crystal	space group	functional	result
KCdWNbO6	F-43m, No. 216	RPBE	near-Fermi-level density of states (DOS, window half-width ≈ 0.2 eV) 0.288 states/eV per atom
Li5InP	P4/mmm, No. 123	PBE	near-Fermi-level density of states (DOS, window half-width ≈ 0.2 eV) 0.446 states/eV per atom; isotropic shear modulus μ (Hill approximation) 17.02 GPa; Young's modulus (Voigt–Reuss–Hill average) 42.38 GPa; elastic tensor component C11 63.16 GPa; elastic tensor component C12 13.07 GPa; elastic tensor component C13 17.71 GPa